DFT results

Task: estimate the DFT (r2SCAN) result for hydrogen interstitial close to the amorphous HfO2/amorphous InGa3Zn2O8 interface (distance to interface 2 = 1.2 Å, in a-InGa3Zn2O8, CN(O) = 1 at q = +1, CN(Zn) = 2 at q = -1) (remark: one site in one model; shallow levels aren't counted).
Answer: lowest-formation-energy charge state across the whole amorphous InGa3Zn2O8 band gap 1 e